Computed values

With rev-vdW-DF2, we obtain for an additional CO on Ir(211) already covered with 9.1 CO/nm² (cell cross-section 1.09 nm^2) (remark: this method missed its lab check on clean surfaces) an energy of adsorption (negative = exothermic) of -1.63 eV and a change in adsorption energy relative to the clean surface (positive = weaker binding) of 0.83 eV.
With optB88-vdW//rev-vdW-DF2, we obtain for N$_2$H$_4$(ads) on F-precovered Rh(111) with an F areal density of 11.9 × 10^14 cm⁻² (cell cross-section 1.01 nm^2) (remark: the same calculation in rev-vdW-DF2 missed its lab check on clean surfaces) an energy of adsorption (negative = exothermic) of -3.26 eV and a change in adsorption energy relative to the clean surface (positive = weaker binding) of -1.73 eV.
With ωB97M-V//r²SCAN+rVV10, we obtain for AlMe2(OiPr) adsorbed on GaN(0001), with OH on three in four of the top Ga atoms and H2O on the rest (coverage 0.95 × 10¹⁴ cm⁻², molecular state) (remark: not checked against measurements; the slab has an unscreened polarization field; counts from the monomer, though the vapour can be largely dimers; the surface is metastable, as it has a lower form; at best metastable, as a reacted form is lower in r2SCAN+rVV10) an adsorption energy, defined as E(adsorbate/surface) − E(surface) − E(free adsorbate) of -2.11 eV.
With RPBE-D3//r²SCAN+rVV10, we obtain for GaMe3 adsorbed on β-Si3N4(0001) with 6.0 Cl and 6.0 NH per nm² (coverage 0.67 × 10¹⁴ cm⁻², molecular state) (remark: not checked against measurements; at best metastable, as a reacted form is lower in r2SCAN+rVV10) an adsorption energy, defined as E(adsorbate/surface) − E(surface) − E(free adsorbate) of -0.39 eV.
Calculations on AlCl3/Al-terminated Al3Ta(110) with an I precoverage of 5.7 nm⁻² (simulation cell of 1.4 nm² in the surface plane) with r²SCAN+rVV10//rev-vdW-DF2 (remark: the same calculation in rev-vdW-DF2 missed its lab check on clean surfaces) yield an energy of adsorption (negative = exothermic) of -1.18 eV.
Calculations on Mo(C$_6$H$_6$)(CO)$_3$(ads) on H-precovered Mo(110) with an H areal density of 11.4 × 10^14 cm⁻² (cell cross-section 1.75 nm^2) with RPBE//rev-vdW-DF2 (remark: the same calculation in rev-vdW-DF2 missed its lab check on clean surfaces) yield an energy of adsorption (negative = exothermic) of -1.75 eV.
Calculations on adsorbed ScI$_3$ on Al$_3$Sc(111) (mixed Al/Sc termination, Al precoverage 16.4 nm⁻²) (cell cross-section 1.16 nm^2) with RPBE//rev-vdW-DF2 (remark: the same calculation in rev-vdW-DF2 missed its lab check on clean surfaces; the surface itself rearranges) yield an energy of adsorption (negative = exothermic) of -2.04 eV and a change in adsorption energy relative to the clean surface (positive = weaker binding) of 0.17 eV.
With rev-vdW-DF2, we obtain for (CH3)2NNH2 adsorbed on Ru(0001) precovered with 1.3 dmpd per nm² (1.59 nm² cell, dmpd: 2,4-dimethylpentadienyl) (remark: this method missed its lab check on clean surfaces) an energy of adsorption (negative = exothermic) of -1.52 eV.
Calculations on MoF6 adsorbed on bare Pd(111) (coverage 0.95 per nm², intact) with rev-vdW-DF2 (remark: the same calculation in r2SCAN+rVV10 missed its lab check) yield an adsorption energy, defined as E(adsorbate/surface) − E(surface) − E(free adsorbate) of -0.66 eV.
With RPBE//rev-vdW-DF2, we obtain for SiHCl3 adsorbed on Si-terminated NbSi2(10-12) precovered with 6.5 Br per nm² (1.53 nm² cell) (remark: the same calculation in rev-vdW-DF2 missed its lab check on clean surfaces; the surface itself rearranges) an energy of adsorption (negative = exothermic) of 0.22 eV.
With RPBE//rev-vdW-DF2, we obtain for I adsorbed on the Si-terminated (112) surface of tetragonal MoSi$_2$ with 8.1 preadsorbed Cl atoms per nm² (cell cross-section 1.24 nm^2) (remark: the same calculation in rev-vdW-DF2 missed its lab check on clean surfaces; the surface itself rearranges; the layer rearranges into a higher form than its reference, and a lower one may exist; the layer has a lower arrangement that the search missed; may include a further rebuilding of the surface) an energy of adsorption (negative = exothermic) of -0.51 eV and a change in adsorption energy relative to the clean surface (positive = weaker binding) of 1.82 eV.
With RPBE-D3//r²SCAN+rVV10, we obtain for Ta(NMe2)5 adsorbed on amorphous HfO2 with 6.7 F per nm² (coverage 0.84 per nm², intact) (remark: not checked against measurements; one small patch, and a learned potential made the glass; the surface is metastable, as it has a lower form; a bond of the surface opens) an adsorption energy, defined as E(adsorbate/surface) − E(surface) − E(free adsorbate) of -1.45 eV.
Calculations on HNMe2 adsorbed on α-quartz SiO2(0001) with 9.7 F per nm² (coverage 0.70 × 10¹⁴ cm⁻², molecular state) with HSE06-D3//r²SCAN+rVV10 (remark: not checked against measurements) yield an adsorption energy, defined as E(adsorbate/surface) − E(surface) − E(free adsorbate) of -0.82 eV.
With rev-vdW-DF2//r²SCAN+rVV10, we obtain for SiH2(NHtBu)2 adsorbed on Si(110), with one H on each top Si atom (coverage 0.60 × 10¹⁴ cm⁻², molecular state) (remark: not checked against measurements) an adsorption energy, defined as E(adsorbate/surface) − E(surface) − E(free adsorbate) of -0.52 eV.
Calculations on acetylacetone (enol) adsorbed on fluorinated bixbyite In2O3(111), with 10.1 F per nm² (coverage 0.56 × 10¹⁴ cm⁻², molecular state) with rev-vdW-DF2//r²SCAN+rVV10 (remark: not checked against measurements; one of several forms of this termination) yield an adsorption energy, defined as E(adsorbate/surface) − E(surface) − E(free adsorbate) of -1.18 eV.
Calculations on CuI on θ-CuAl$_2$(101), Al/Cu termination with rev-vdW-DF2 (remark: this method missed its lab check) yield an energy of adsorption (negative = exothermic) of -3.29 eV and a ΔE$_f$ (vs. Cu(s), HI(g), H$_2$(g)) of -1.63 eV.